Calculated properties

With PET-OMat-S (machine-learned potential), we obtain for a neutral Si monovacancy (VSi) (site 8 of 11) in GeSi15 (space group #25) (32-atom simulation cell, Si-rich chemical potentials) a formation enthalpy of 3.64 eV.

With MACE-MPA-0 (machine-learned potential), we obtain for SrLa2Sn2 (space group P4/mbm) a C44 of 15.47 GPa, a Voigt-Reuss-Hill Poisson ratio ν_VRH of 0.287, a longitudinal wave velocity of the polycrystalline aggregate of 3.239 km/s, a speed of sound (shear waves, polycrystal) of 1.769 km/s and a Debye characteristic temperature from elastic data of 180.4 K.

Calculations on MgHgSe2 (space group Pna21) with PET-MAD-S 1.6+D3(BJ) (machine-learned potential) yield an enthalpy of formation of -0.84 eV/atom.

With PBEsol, we obtain for the (110) facet of Fe3MnPdPt (space group #25) (d_slab = 4.3 Å) an electronic DOS in a window of about ±0.2 eV centered on the Fermi energy of 0.981 states/eV per atom, an electron spin polarization in an energy window around EF of -52.30 % and a largest local spin magnetic moment μ_spin of 3.757 μB.

Calculations on Pb substituting for Ga (PbGa) in Ag2Ga2S3Te (space group #5) (1 out of 8) with r2SCAN yield a total magnetic moment per cell of 1 μB and a largest local spin magnetic moment μ_spin of 0.155 μB.

Calculations on the (110) surface of Sr2Nb2O7 (space group C2/m) (11.2 Å film) with r2SCAN+D3(BJ) yield a surface energy σ of 0.71 J/m^2.

With HSE03, we obtain for the (100) facet of AsBe2PSr (space group #107) (d_slab = 7.4 Å) (remark: doubtful: the cells may differ in a second way, such as a distortion that only some of them made, so their differences needn't come from the stated change) a computed smallest valence-to-conduction band gap at the same k-point of 1.293 eV.

With r2SCAN+D3(BJ), we obtain for the (100) facet of CdHgS3Zn (space group #4) (d_slab = 18.1 Å) an ionization potential of 6.06 eV.

Calculations on the (100) facet of Ge6Mo2W (space group #69) (d_slab = 4.7 Å) with PBEsol+DMFT yield a computed bandgap energy of 0.00 eV.

With PBEsol, we obtain for D019 Fe3Ga (space group P63/mmc) an electronic DOS in a window of about ±0.4 eV centered on the Fermi energy of 0.828 states/eV per atom, an electron spin polarization in an energy window around EF of -1.27 % and a largest local spin magnetic moment μ_spin of 2.166 μB. Experimentally, Fe3Ga (Fm-3m) has an ordered moment of 2.18 μB (for Fe, 298 K, site D).

Calculations on Co2Fe5Mn (space group #35) with r2SCAN (remark: doubtful) yield a V/N of 11.9 Å³ per atom.

With r2SCAN, we obtain for the neutral Ag self-interstitial (Ag_i) in Ag3FrS2 (space group #164) (supercell size: 36 atoms) a largest displacement of a host atom of 0.251 Å.

Calculations on V5Mo4 (space group I4/mmm) with PBEsol+DMFT yield a maximum PM-phase persistent d-shell moment of 0.207 μB and a largest instantaneous d-shell magnetic moment of 1.866 μB.

Calculations on a neutral Pt vacancy in Ba2Pt6GaAs (space group R-3m) (30-atom cell, from the pure elements) with PET-MAD-S 1.6 (machine-learned potential) yield a formation enthalpy of 0.83 eV.

With PET-OMat-S (machine-learned potential), we obtain for Ti substituting for Ta (TiTa) in Co3CuNbTa (space group #160) (1 out of 4) an energy of substitution of -0.31 eV.

Calculations on Hf2InC MAX phase (space group P63/mmc) with LDA yield an electronic DOS in a window of about ±0.4 eV centered on the Fermi energy of 0.281 states/eV per atom.

With PBEsol, we obtain for the (100) facet of Ruddlesden-Popper O4Sr2Ti (d_slab = 5.8 Å) a surface energy σ of 1.14 J/m^2.

With r2SCAN, we obtain for a neutral Ga antisite on the Al site (GaAl) in AlCoGa4 (space group #140) (supercell size: 24 atoms) an average nearest-neighbor outward relaxation at the defect site of -0.002 Å and a largest displacement of a host atom of 0.022 Å.

Calculations on a neutral Ag antisite on the Ca site (AgCa) in Ag3As2Ca3Sb (space group #157) (27-site supercell, all Δμ = 0 relative to the elemental phases) with PBEsol yield a formation enthalpy of 2.95 eV.

With r2SCAN, we obtain for S substituting for F (S_F) in F6MgV (space group #148) (1 out of 24) (remark: doubtful: the cells may differ in a second way, such as a distortion that only some of them made, so their differences needn't come from the stated change) an electronic DOS in a window of about ±0.4 eV centered on the Fermi energy of 0.092 states/eV per atom.

With r2SCAN-L, we obtain for a neutral Cu antisite on the Y site (CuY) in As2CuO2Y2Zn (space group #115) (supercell size: 32 atoms) an electronic DOS in a window of about ±0.4 eV centered on the Fermi energy of 0.338 states/eV per atom.

With WC, we obtain for AlOTi3 (space group #63) (remark: doubtful: it includes the strain energy of another functional's geometry) an enthalpy of formation of -1.38 eV/atom.

With HSE06, we obtain for a neutral As antisite on the P site (AsP) (site 2 of 4) in As3Ga7P4 (space group #8) (42-site supercell, all Δμ = 0 relative to the elemental phases) (remark: doubtful: it includes the strain energy of another functional's geometry) a formation enthalpy of 0.11 eV.

Calculations on the (110) facet of Mg2SeTe (space group #122) (d_slab = 8.8 Å) with optB86b-vdW (remark: doubtful: it includes the strain energy of another functional's geometry) yield a surface energy σ of 0.52 J/m^2.